DFT-PBE gives the In$_{Sn}$ defect (site 1 of 3) in monoclinic ordered Sn$_{0.375}$Si$_{0.125}$Ge$_{0.5}$ (Cm, No. 8) (sublattice concentration 1/12) a cell parameter a of 15.70 Å, a b of 4.292 Å, a unit cell dimension c of 7.405 Å, an average bond length at the dopant site (4 nearest neighbors) of 2.671 Å and a volume change per atom of -0.261 %. PBE+D3(BJ) gives a 2D sheet of monoclinic NbWS$_{4}$ (Pm, No. 6) (2 ML) a workfunction of 5.9 eV. DFT-PBEsol predicts that the Cd$_{In}$ defect in orthorhombic In$_{2}$Ga$_{5}$P$_{7}$ (Imm2, No. 44) (sublattice concentration 1/4) has a calculated largest gap near E$_{F}$ of 0.905 eV and a calculated energy gap between occupied and unoccupied states of 0.000 eV. rev-vdW-DF2 gives a 2D sheet of monoclinic CoPAs$_{2}$Cl$_{2}$ (C2, No. 5) (2 ML) an ionization potential (IP) of 5.2 eV. PBE+D3(BJ) predicts that a (10$\bar{1}$0) slab of wurtzite LiCl (slab thickness = 13.6 Å) has a conduction band minimum below the vacuum level of 1.9 eV. DFT-PBE gives a (0001)-oriented film of Ge$_{3}$N$_{4}$ (thickness of about 8 Å, with substitution of the outermost N by P) a calculated band gap E$_{g}$ of 1.0 eV. DFT-PBE predicts that a (100) slab of orthorhombic TaMn (Cmmm, No. 65) (slab thickness = 11.1 Å) has a magnetization M of 0.7 Bohr magnetons per atom. DFT-PBE gives a (100) slab of tetragonal AgCuIn$_{4}$ (I422, No. 97) (slab thickness = 6.9 Å) a mean density of states in a window of roughly ±0.2 eV centred on E$_{F}$ of 0.446 states/eV per atom.